Crystal; Symmetry; System; Functional; Remark; Result
hydroxylated wz-ZnO(0001) (5.6 μ-OH nm⁻²); -; "surface Zn atom (bonded to 4 O; 1.4 Å below the adsorbate-free surface's top heavy atom) beside intact adsorbed ZnEt2, surface coverage 0.92 nm⁻²"; PBEsol ΔSCF on r²SCAN+rVV10 geometries; "its lab check passed, but had no case like this; the slab has an unscreened polarization field; the slab's own field lowers the top's lines by roughly 0.2 eV against the substrate's; at best metastable, as a reacted form is lower; a bond of the surface opens"; Zn 2p3/2 relative binding energy (substrate line set to zero) 0.42 eV
rutile tin dioxide; -; Hg dopant on a Sn site, charge 0, spin 1, about D2h symmetry, nucleus: Sn with 6 O at 2.04 to 2.07 Å, 3.75 Å from the atom with the most spin, mean of 4 alike; DD-PBE0 on HSE06 geometries; -; spin-up minus spin-down electron count in the atom's Voronoi cell 0.000 electrons
gas-phase ligand exchange Ir(acac)3 + AlH3 → IrH(acac)2 + AlH2(acac); -; acac: acetylacetonate; r²SCAN-D4//ωB97X-D3(BJ); not checked against measurements; enthalpy of reaction at 298 K -178.6 kJ mol⁻¹
gas-phase dissociative ionization e⁻ + As(OH)(OiPr)2 → As(OH)(OiPr)⁺ + OiPr + 2 e⁻; -; -; ωB97M-V//ωB97X-D3(BJ); not checked against measurements; thermochemical onset at 0 K 10.39 eV
Ge(111) surface with each topmost Ge atom bonded to one H atom; -; "etch step (*Ge)2GeF2 + HCl(g) → (*Ge)GeClF2 + *GeH (HCl breaking the Ge-Ge back bond; once the site has reacted with 1 HF), 1.25 nm² supercell"; HSE06-D3(BJ)//r²SCAN+rVV10 with a ωB97M-V cluster correction; not checked against measurements; "initial-state adsorption energy E_ad (negative for binding) -0.29 eV; relative energy of the product (separated reactants = 0) -0.23 eV"
boundary diffusion of Co in fcc Cu along the Σ11 (332)[1-10] symmetric tilt boundary; -; -; DFT (PBEsol); the same calculation in r2SCAN missed its lab check; solute segregation energy from the preferred site in bulk copper (negative for binding) 0.00 eV
Nb(CH3O)3F2 + CH3OH → Nb(CH3O)4F + HF (gas-phase protonolysis); -; -; ωB97X-D3(BJ); -; "length of the newly formed Nb–O bond in the first product 1.88 Å; Mayer bond order (MBO) of the newly formed Nb–O bond in the first product 0.96; charge on Nb in the first product from Hirshfeld population analysis 1.01 e; H–F internuclear separation for the new bond in the second-listed product 0.93 Å; Mayer bond order (MBO) of the newly formed H–F bond in the second product 0.97"
reaction SiHF(SiH3)2 + NH2OH → SiF(ONH2)(SiH3)2 + H2 in aqueous solution; -; 1 mol dm⁻³ in pure water, undissociated forms, no explicit solvent; ωB97M-V/SMD//B3LYP-D4; checked against only a few measurements; "Δ_rG(25 °C) -66.0 kJ mol⁻¹; electronic energy change of the reaction -66.6 kJ mol⁻¹"
H interstitial near the Al2SiO5/GaN(0001) interface; -; 2.5 Å into the amorphous Al2SiO5 from interface 1, the Ga face, (0001), of GaN against Al2SiO5, bonded to 1 O at charge +1, bonded to 1 Al + 1 Si at charge -1; HSE06 hybrid DFT; "one site in one model; shallow levels aren't counted"; thermodynamically stable charge state for all Fermi levels in the GaN gap 1 e
monoclinic HfO2; P21/c; N on O's site next to Ta on Hf's site, on the O site with 3 Hf neighbours at a mean 2.08 Å, net spin 1 μB at charge +3 and 0 μB at charge +2, in a metastable form at charge +3; r2SCAN meta-GGA; "one charge is never the lowest (negative U); the pair isn't bound at some charges; the host also self-traps holes; from an extrapolated curve; such barriers missed their lab check, and real ones can be far lower"; "classical hole capture barrier at charge +2 from the configuration coordinate diagram 0.06 eV; activation barrier for capture of a hole at charge +2, Marcus model 0.07 eV"
TiN(001)/a-HfO2/a-SiO2/TiN(001) with 1.7 nm⁻² of excess O; -; "Ti atom (bonded to 5 N at 1.99 to 2.16 Å and 1 F at 2.25 Å; bonded to the added F; in the electrode's outer plane against the amorphous HfO2) at F on O's site (2.1 Å into the amorphous HfO2 from the electrode's outer plane) in a stack"; r²SCAN ΔSCF; "atoms' shifts narrowly missed their lab check; one small model of the interface; the stack has a lower, rebuilt form"; Ti 2p binding energy shift with respect to the same atom without the defect -0.27 eV
4H-silicon carbide; -; defect pair of a Mg dopant on a Si site and a P dopant on a C site, 4H polytype, charge +2, spin 3/2, on the quasi-cubic site of C and the quasi-cubic site of Si, about C3v symmetry, nucleus: C with 4 Si at 1.93 to 1.97 Å and 1 Mg at 2.36 Å, 3.15 Å from the atom with the most spin; PBEsol on HSE06 geometries; -; "¹³C Fermi contact term a 7.94 MHz; dipolar part of the ¹³C hyperfine interaction, (A∥ − A_iso)/2 -0.96 MHz; spin-up minus spin-down electron count in the atom's Voronoi cell 0.062 electrons"
gas-phase reaction MoO2Br2 + SiF(OSiH3)3 → MoO(OSi(OSiH3)3)Br2F; -; "second reactant: a molecular model of a fluoride; surface modeled: silica"; PW6B95-D3(BJ)//ωB97X-D3(BJ); not checked against measurements; enthalpy of reaction at 298 K -14.6 kJ mol⁻¹
BaF2 surface with (111) orientation; -; reaction BaCl* + F* + SiCl4(g) → BaCl2* + SiFCl3(g) at a top Ba atom (originally bonded to 7 F), surface unit cell of 1.48 nm²; ωB97M-V//r²SCAN+rVV10; not checked against measurements; reaction energy of the ligand's uptake -0.75 eV
reaction Rh(C2H4)2(acac)* + H* → Rh(C2H4)2* + Hacac* on Rh(100); -; Hacac: acetylacetone (enol), acac: acetylacetonate; rev-vdW-DF2; this method puts whole depositions too far uphill; reaction energy with each species adsorbed separately -0.76 eV
gaseous Pt(CO)(py); -; name: carbonyl(pyridine)platinum; ωB97M-V//ωB97X-D3(BJ); not checked against measurements; ionization energy (adiabatic) 7.23 eV